Computed values

compound	system	theory	remark	result
clean alpha-Al2O3 (0001)	ordered monolayer of the alcohol C18H38O (R-OH → RO* + H*, R = octadecyl, H* on a surface anion), Γ = 3.41 molecules nm⁻², 2/cell	r2SCAN+rVV10 on rev-vdW-DF2 geometries	this kind of calculation missed its lab check; such changes were mostly too negative	ΔΦ (vacuum level shift, no band bending) 0.33 eV
pristine W(110)	ordered monolayer of the phosphonic acid C12H27O3P (R-PO(OH)2 → RPO3H* + ½ H2, R = dodecyl), Γ = 3.54 molecules nm⁻², 1/cell	rev-vdW-DF2	this kind of calculation missed its lab check; such changes were mostly too negative	work-function modification Δϕ due to the coating -2.14 eV